compound & case & theory & r(Rh···O) of the scissile bond in the transition structure [Å] & ν_imag of the transition state (magnitude, slab frozen) [1/cm] & net Bader charge of the adsorbate at the transition state [e] & ΔE_ZPE‡ for the forward reaction [eV] \\
\hline
reaction Rh(CH3C(O)CHC(CH2)O)(acac)2* → Rh(acac)2* + CH3C(O)CHC(CH2)O* on Rh(111) & acac: acetylacetonate & rev-vdW-DF2 & 2.72 & 53 & -1.23 & -0.06 \\